Simulation summary

According to DFT-HSE06, Sr on Hf's site in monoclinic HfO2 (P21/c) (net spin 2 μB at charge +2 and 1 μB at charge +1, in a metastable form at charge +1) (remark: from an extrapolated curve; such barriers missed their lab check, and real ones can be far lower) has a classical capture barrier from the configuration-coordinate curves (electron capture at charge +2) of 2.23 eV. According to DFT-r2SCAN, interstitial Au in alpha-quartz SiO2 (P3221) (net spin 0 μB at charge +1 and 1 μB at charge 0) (remark: one charge is never the lowest (negative U); the carrier changes its orbital on the way; from an extrapolated curve; such barriers missed their lab check, and real ones can be far lower) has a classical capture barrier from the configuration-coordinate curves (electron capture at charge +1) of 0.04 eV. At the DFT-HSE06 level, interstitial O (Oᵢ) in GaN (total magnetization (μB): 1 for q = +1, 0 for q = 0) (remark: the same atoms are lower as another defect; such barriers missed their lab check, and real ones can be far lower) shows a classical capture barrier from the configuration-coordinate curves (hole capture at charge 0) of 0.00 eV and a Marcus capture barrier (hole capture at charge 0) of 0.00 eV. At the DD-r²SCAN level, an Au-for-Ga substitution (AuGa) in monoclinic InGaZnO₄ (P2/m, monoclinic) (ordered cations, spin moment of 0 μB in the 0 charge state and 1 μB in the -1 charge state) (remark: such barriers missed their lab check, and real ones can be far lower) shows a classical capture barrier from the configuration-coordinate curves (electron capture at charge 0) of 0.01 eV, a Marcus capture barrier (electron capture at charge 0) of 0.01 eV, a classical capture barrier from the configuration-coordinate curves (hole capture at charge -1) of 0.96 eV and a Marcus capture barrier (hole capture at charge -1) of 0.49 eV. According to DD-r²SCAN, interstitial C (Cᵢ) in beta-Ga₂O₃ (M_tot = 1 μ_B at q = +1, M_tot = 0 μ_B at q = 0, metastable state at q = +1) (remark: one charge is never the lowest (negative U); such barriers missed their lab check, and real ones can be far lower) has a classical capture barrier from the configuration-coordinate curves (electron capture at charge +1) of 0.05 eV and a Marcus capture barrier (electron capture at charge +1) of 0.07 eV. At the DFT-r2SCAN level, a Ni-for-Si substitution (NiSi) in 4H-SiC (at a hexagonal (h) Si lattice site, total spin moment 2 μB in the 0 charge state and 3 μB in the -1 charge state) (remark: from an extrapolated curve; such barriers missed their lab check, and real ones can be far lower) shows a classical capture barrier from the configuration-coordinate curves (hole capture at charge -1) of 0.35 eV. According to DD-r²SCAN, B on Si's site next to Zn on Si's site in diamond cubic Si (Fd-3m) (net spin 0 μB at charge -1 and 1 μB at charge -2) (remark: the pair isn't bound at some charges; such barriers missed their lab check, and real ones can be far lower) has a classical capture barrier from the configuration-coordinate curves (electron capture at charge -1) of 0.03 eV, a Marcus capture barrier (electron capture at charge -1) of 0.02 eV and a Marcus capture barrier (hole capture at charge -2) of 0.28 eV. At the DD-r²SCAN level, a N-on-Si antisite (NSi) in beta-Si₃N₄ (M_tot = 1 μ_B at q = 0, M_tot = 0 μ_B at q = -1, metastable state at q = -1) (remark: from an extrapolated curve; such barriers missed their lab check, and real ones can be far lower) shows a classical capture barrier from the configuration-coordinate curves (hole capture at charge -1) of 2.06 eV.